Computed values

Compound & Symmetry & Theory & Remark & Result \\
\hline
ZnCa2Ge2 & C2/m, No. 12 & DFT (r2SCAN) & metallic, and in good metals electrons carry most of the heat & ratio of bulk to shear moduli (K/G) 1.37; longitudinal sound velocity vL 5.03 km s⁻¹; transverse speed of sound 3.06 km s⁻¹; Debye sound velocity vD 3.38 km s⁻¹; Debye temperature 359 K; minimum lattice thermal conductivity 0.79 W m⁻¹ K⁻¹ \\
BaPdSn & P213 & DFT (r2SCAN) & - & heat of formation -0.81 eV per atom \\
Ti3Pd4As4 & I-42m & DFT (r2SCAN) & - & C11 149 GPa; C12 119 GPa; C13 115 GPa; C33 152 GPa; C44 48.5 GPa; C66 55.9 GPa \\
GaBiSrS4 & P21/m, No. 11 & r²SCAN+rVV10 & - & average volume per atom 24.3 Å3/atom \\
As5Te7I & Cm, No. 8 & r²SCAN+rVV10 & - & heat of formation -0.01 eV per atom \\
C10H7Cl2NO & P-1, No. 2 & r²SCAN + spin-orbit coupling & - & spin-splitting energy ΔE (VB) 0.00 meV; valence-band spin-splitting coefficient α 0.00 eV Å; spin-splitting energy ΔE (CB) 0.00 meV; conduction-band spin-splitting coefficient α 0.00 eV Å \\
CeMg2Rh3 & P-3m1 & DFT (r2SCAN) & - & ħω_p (intraband, unscreened) 3.81 eV; first (lowest) plasmon energy 13.85 eV; solar absorptance of an opaque sample 41 %; visible light transmittance of a 10 nm film 20 %; hyperbolic window width 0.00 eV; avg. Im ε_inter for λ from 800 to 2500 nm 42 \\
Rh4Cu3CaO12 & Im-3, No. 204 & DFT (r2SCAN) & - & local magnetic moment on Cu -0.07 Bohr magnetons; local magnetic moment on Rh 0.16 Bohr magnetons; local magnetic moment on O 0.03 Bohr magnetons \\
C12H16Br2 & P21/c, No. 14 & r²SCAN+rVV10 & - & electron effective mass m* 0.83 m_e \\
Pt2TaSe3 & P21/m, No. 11 & r²SCAN+rVV10 & - & heat of formation -0.48 eV per atom \\
InY3O & Ama2, No. 40 & r²SCAN+rVV10 & - & ρλ along the worst axis 113 ×10⁻¹⁶ Ω m² \\
Au2Ti6ON & Fm-3m, No. 225 & DFT (r2SCAN) & - & 3d-projected electron count per Ti site in the occupied bands 2.8; band center ε_3d − EF of occupied Ti states -2.06 eV; 5d-projected electron count per Au site in the occupied bands 9.5; band center ε_5d − EF of occupied Au states -5.29 eV; 2p-projected electron count per O site in the occupied bands 4.9; band center ε_2p − EF of occupied O states -7.95 eV \\
C12H8Cl3NO2S & P-1, No. 2 & r²SCAN+rVV10 & - & average volume per atom 11.8 Å3/atom \\
Mn5O8 & R-3m & r²SCAN+U shifted to the HSE06 gap & - & computed absorption onset relative to the band gap 0.92 eV; absorption threshold for vertical transitions at α = 10 μm⁻¹ 2.57 eV; absorption coefficient at 589 nm from direct transitions 3.6 per μm; ideal solar cell efficiency η (thickness L = 0.5 μm, direct absorption) 10.4 % \\
BaCa5Mg6 & Cmmm & DFT (r2SCAN) & - & reflectance at 450 nm 59 %; reflectance at 550 nm 57 %; reflectance at 633 nm 56 %; reflectance at 650 nm 56 % \\
SnScO2 & R-3m, No. 166 & DFT (r2SCAN) & - & main component Vzz of the EFG tensor at O 2.90 ×10²¹ V/m²; EFG asymmetry parameter η at the O site 0.00; O quadrupolar coupling magnitude 1.79 MHz; max. NQR freq. (O) 0.538 MHz \\